Computed values

With HSE06 on r2SCAN geometries, we obtain for an In atom (bonded to 5 O; 3.49 Å from the defect) at an O vacancy (charge 0; the missing O was bonded to 2 In and 1 Ga; nearest metals In at 2.4 Å, In at 2.5 Å, Ga at 3.1 Å, Ga at 3.4 Å and In at 3.5 Å) in underdense amorphous InGaZnO4 of density 5.24 g/cm³ (remark: such values missed their lab check, which had only other elements; a learned potential made the glass; the sign means little, as η is near 1) a C_Q(¹¹⁵In) of -194 MHz.